Computed values

1. perovskite SrHfO3 with 2 substitutional Nd_Sr and 1 V_Sr in 8 formula units, unstressed, most stable arrangement identified, Pm space group: r²SCAN+rVV10 (remark: not checked against measurements) ⟨Nd–X⟩ bond length 2.528 Å, shortest bond distance involving neodymium 2.393 Å, ECN of Nd 8, largest deviation of Nd from its ideal lattice site 0.29 Å, ⟨Sr–X⟩ bond length 2.657 Å, shortest bond distance involving strontium 2.459 Å